First-principles data

With PW91, we obtain for TiTa₂C₂ (R3̄m) a DOS(EF) of 0.230 states/eV per atom.
With WC, we obtain for ordered MgS₀.₆₂₅Se₀.₃₇₅ (P3m1) a mean atomic volume of 24 A^3/atom.
With DFT-PBE, we obtain for orthorhombic perovskite potassium niobate a calculated direct band gap of 3.086 eV.
With DFT-PBE, we obtain for Nb₂Ti₂HfN₅ (R3m) (uniaxial ε_[0001] = +2%, ε⊥ = 0) an average nearest-neighbor distance of 2.196 Å, a shortest Nb nearest-neighbour distance of 2.220 Å and a d_max from Nb to its first coordination shell of 2.243 Å.
With DFT-r2SCAN, we obtain for MoZrN₂ (P3̄m1) a mean atomic volume of 11 A^3/atom.
With mBJ, we obtain for AgYOS (I4̄m2) a calculated direct band gap of 2.112 eV.
With revTPSS, we obtain for ordered RuGe₀.₂₅Si₀.₇₅ (R3) (remark: doubtful: the gap is so narrow that the bands may be inverted) an electron effective mass m* of 1.05 mₑ.
Calculations on InGa5N6 (Cm) (+1% biaxial strain in the (001) plane) with DFT-PBEsol yield a d_max from N to its first coordination shell of 2.135 Å and a perpendicular strain ε⊥ along the (001) normal of -0.801 %.